* BiNiO3 (R3c, #161): DFT-PBE formation energy -0.96 eV/atom